First-principles data

Q: What does HSE06 give for Li2GeTe3 (Cc) (remark: doubtful: it includes the strain energy of another functional's geometry)?
A: The energy relative to the Imm2 order is 15.00 meV/atom.

Q: What does PBEsol give for Ti2VTe4 (P-1) (+2.4% biaxial (001) strain at constant perpendicular cell length)?
A: The density of states within about 0.4 eV of the Fermi level is 0.784 states/eV per atom, the largest spin moment on one atom is 1.977 μB, the energy relative to the unstrained cell is 11.13 meV/atom and the mean in-plane stress, positive in tension is 3.059 GPa.

Task: estimate the LDA result for Cr2Hf2C3 (C2/m).
Answer: calculated band gap 0.00 eV

Q: What does r2SCAN give for AuSnSb (F-43m)?
A: The mean Fermi velocity is 6.584 10⁵ m/s, the shear modulus (Hill average) is 7.17 GPa, the Young's modulus (Hill average) is 20.84 GPa, the elastic constant C11 is 103.1 GPa, the elastic constant C12 is 60.23 GPa and the elastic constant C44 is 2.69 GPa.

Q: What does M06-2X give for Ga4Al2AsSb5 (C2) (under biaxial strain of -1% in the (001) plane)?
A: The calculated band gap is 3.34 eV.

Q: What does OFR2 give for ScHfN (P-6m2) (10 GPa)?
A: The density of states within about 0.2 eV of the Fermi level is 0.343 states/eV per atom.

Task: estimate the r2SCAN result for Rh3NiAl6 (Amm2) (12 GPa).
Answer: lattice constant a 4.273 Å, lattice constant b 4.273 Å, lattice constant c 13.86 Å, density 6.946 g/cm³, mean distance to the nearest neighbour 2.490 Å and shortest distance from Rh to its first shell of neighbours 2.463 Å

Task: estimate the AM05 result for HfNb2In (P4/mmm).
Answer: calculated band gap 0.00 eV

Q: What does EAM (force field) give for NiAu2 (C2/m) (remark: without LO-TO splitting)?
A: The top optical phonon is 213 cm-1.

Q: What does PET-OMat-S+D3(BJ) (machine-learned potential) give for SnBiSe3 (R-3) (under biaxial strain of -1.6% in the (0001) plane)?
A: The volume is 28.0 Å³/atom.

Q: What does CAM-B3LYP give for La2SnCl2 (R-3m)?
A: The calculated band gap is 3.25 eV.

Task: estimate the r2SCAN result for Hf3Zr3GaBi2 (P-62m) (under biaxial strain of +3% in the (11-20) plane).
Answer: density of states within about 0.2 eV of the Fermi level 0.296 states/eV per atom and mean in-plane stress, positive in tension 5.160 GPa